Calculated properties

With PBEsol, we obtain for the (110) Fe3MnPtNi surface [P4mm, no. 99] (thickness t = 3.6 Å) a surface energy per unit area of 2.66 J/m².
With SevenNet-l3i5 (machine-learned potential), we obtain for the (010) CdSb surface [Pbca, no. 61] (thickness t = 12.4 Å) a surface energy per unit area of 0.25 J/m².
Calculations on the (010) CsK4 surface [C2/m, no. 12] (thickness t = 7.4 Å) with WC yield a surface energy per unit area of 0.20 J/m².
Calculations on the (001) rock salt KF surface (thickness t = 5.4 Å) with PBE+D3 yield a surface energy per unit area of 0.32 J/m².
Calculations on the (10-10) hexagonal close-packed Tc surface (thickness t = 11.8 Å) with PET-OMat-S (machine-learned potential) yield a surface energy per unit area of 2.57 J/m².
Calculations on the (010) Al6P2As3Sb surface [Cm, no. 8] (thickness t = 6.1 Å) with r2SCAN yield a surface energy per unit area of 0.83 J/m².
Calculations on the (11-20) α-LiGaO2 surface [R-3m, no. 166] (thickness t = 8.7 Å) with PBE (remark: doubtful: it includes the strain energy of another functional's geometry) yield a surface energy per unit area of 1.44 J/m².
With SevenNet-l3i5 (machine-learned potential), we obtain for the (001) surface of TiB [Pnma] (6.7 Å film) a surface energy per unit area of 2.96 J/m².
With revTPSS, we obtain for the (100) InAl2PAs2 surface [I-4m2, no. 119] (thickness t = 4.1 Å) (remark: doubtful: it includes the strain energy of another functional's geometry) a surface energy per unit area of 0.57 J/m².
With PBE, we obtain for the (001) surface of Cu [Fm-3m] (14.5 Å film) a surface energy per unit area of 1.42 J/m². Experimentally, Cu (Fm-3m) has a mean surface energy of 1.65 J/m².
With LDA, we obtain for the (110) surface of rock-salt PbSe [Fm-3m] (17.6 Å film) (remark: doubtful: it includes the strain energy of another functional's geometry) a surface energy per unit area of 0.51 J/m².
With PBE+D3, we obtain for the (001) GeSiO4 surface [P2_1/c, no. 14] (thickness t = 4.7 Å) (remark: doubtful: it includes the strain energy of another functional's geometry) a surface energy per unit area of 0.89 J/m².
Calculations on the (111) Mg3P2 surface [Pn-3m, no. 224] (thickness t = 13.9 Å) with PBE+D3 (remark: doubtful: it includes the strain energy of another functional's geometry) yield a surface energy per unit area of 0.61 J/m².
With PBEsol, we obtain for the (11-20) GdLaO3 surface [P3m1, no. 156] (thickness t = 3.8 Å) a surface energy per unit area of 1.00 J/m².
Calculations on the (001) orthorhombic PdGe surface (thickness t = 6.2 Å) with PBE (remark: doubtful: it includes the strain energy of another functional's geometry) yield a surface energy per unit area of 1.18 J/m².
Calculations on the (10-10) FePd surface [P6_3/mmc, no. 194] (thickness t = 6.9 Å) with MACE-MPA-0 (machine-learned potential) yield a surface energy per unit area of 1.45 J/m².
With MACE-MPA-0 (machine-learned potential), we obtain for the (100) MgSc2Ga2 surface [P4/mbm, no. 127] (thickness t = 3.6 Å) a surface energy per unit area of 1.32 J/m².
Calculations on the (110) AuPt surface [P4/mmm, no. 123] (thickness t = 11.9 Å) with EAM (force field) yield a surface energy per unit area of 0.84 J/m².
Calculations on the (100) TiTa surface [Cmmm, no. 65] (thickness t = 6.5 Å) with PET-MAD-S 1.6 (machine-learned potential) yield a surface energy per unit area of 2.30 J/m².
With LDA, we obtain for the (0001) phenacite-type Ge3N4 surface (thickness t = 4.6 Å) (remark: doubtful: it includes the strain energy of another functional's geometry) a surface energy per unit area of 2.40 J/m².
Calculations on the (11-20) surface of ferroelectric LiNbO3 [R3c] (10.1 Å film) with PBEsol (remark: doubtful: it includes the strain energy of another functional's geometry) yield a surface energy per unit area of 1.14 J/m².
Calculations on the (001) Ru2Al3 surface [I4/mmm, no. 139] (thickness t = 21.4 Å) with PBE (remark: doubtful: it includes the strain energy of another functional's geometry) yield a surface energy per unit area of 1.32 J/m².
With PBE, we obtain for the (11-20) NaNbSeS surface [P-6m2, no. 187] (thickness t = 3.4 Å) (remark: doubtful: it includes the strain energy of another functional's geometry) a surface energy per unit area of 0.84 J/m².
Calculations on the (001) fcc Au surface (thickness t = 6.2 Å) with PBEsol yield a surface energy per unit area of 1.20 J/m². In the lab, Au (Fm-3m) shows a mean surface energy of 1.35 J/m² (solid-vapor interface).
Calculations on the (100) GeSiN2O surface [P2_1, no. 4] (thickness t = 19.2 Å) with MACE-MPA-0 (machine-learned potential) yield a surface energy per unit area of 1.59 J/m².
Calculations on the (11-20) surface of Li2Pt [P6/mmm] (12.5 Å film) with PBE (remark: doubtful: it includes the strain energy of another functional's geometry) yield a surface energy per unit area of 0.86 J/m².
Calculations on the (110) RuCoAl2 surface [P4/mmm, no. 123] (thickness t = 4.1 Å) with PBEsol yield a surface energy per unit area of 2.54 J/m².
With RPBE, we obtain for the (110) surface of B2 NiAl [Pm-3m] (6.1 Å film) (remark: doubtful: it includes the strain energy of another functional's geometry) a surface energy per unit area of 1.37 J/m².
With PET-OMAD-S (machine-learned potential), we obtain for the (100) Sn3Se2Te surface [Immm, no. 71] (thickness t = 4.4 Å) a surface energy per unit area of 0.24 J/m².
With PET-OMat-S (machine-learned potential), we obtain for the (11-20) Ga2AlAs2Sb surface [P3m1, no. 156] (thickness t = 6.3 Å) a surface energy per unit area of 0.55 J/m².
With MS2, we obtain for the (100) surface of LaTe2 [Pma2] (6.8 Å film) (remark: doubtful: it includes the strain energy of another functional's geometry) a surface energy per unit area of 0.80 J/m².
Calculations on the (11-20) wurtzite MgTe surface [P6_3mc, no. 186] (thickness t = 11.5 Å) with r2SCAN (remark: doubtful: it includes the strain energy of another functional's geometry) yield a surface energy per unit area of 0.35 J/m².